Simulation summary

Ca4Po3Te [Pm-3m]
functional: PET-MAD-S 1.6 (machine-learned potential)
volume per atom: 34.1 Å3/atom

LaNiAs (lanthanum nickel arsenide) [I41md]
functional: OFR2
E_form: -1.15 eV/atom

MnWO4 (manganese tungsten oxide) [P-1]
functional: MACE-MPA-0 (machine-learned potential)
remark: not the ground state
lowest Γ-point phonon frequency excluding acoustic modes (imaginary reported as negative): 96.60 cm-1

Si4CGe3 [P-4m2]
functional: HSE12
remark: without LO-TO splitting
highest-frequency Γ mode without LO–TO splitting: 603 cm-1